Task: estimate the TASK result for extra H atom at an interstitial site near the amorphous Al2O3/amorphous InGaZn4O7 interface (d = 3.9 Å from interface 2 into a-InGaZn4O7, bonding: 1 O (q = +1), 1 In + 1 Zn (q = -1)) (remark: one site in one model; one charge is only metastable; the glass itself may hold the carrier; includes a wider rearrangement of the stack; its depth differs with its charge; the same calculation in HSE06 missed its lab check).
Answer: transition level above valence band of amorphous InGaZn4O7 (+1/-1) 2.40 eV

Q: What does r²SCAN give for oxygen vacancy (V_O) close to the interface between amorphous HfO2 and amorphous InGaZn4O7 (within non-crystalline InGaZn4O7, 6.7 Å from interface no. 1) (remark: one site in one model; one charge is only metastable; the glass itself may hold the carrier; a lower structure may be missing; the same calculation in HSE06 missed its lab check)?
A: The transition level above valence band of amorphous InGaZn4O7 (+2/0) is 2.00 eV.